Calculated properties

[RPBE ΔSCF on r²SCAN+rVV10 geometries] Ru(0001) with one hcp-bound O atom per four top-layer Ru atoms (2×2 periodicity), surface Ru atom (bonded to 9 Ru, and to F of the adsorbate; 1.2 Å below the adsorbate-free surface's top heavy atom) beside intact adsorbed TaF5, coverage 0.99 per nm² (remark: its lab check passed, but had no case like this): Ru 3d5/2 core-electron binding energy (CEBE) from EF on a scale anchored to one measured line = 279.71 eV, binding energy offset of the ruthenium 3d5/2 photoemission peak from the substrate's own peak = -0.29 eV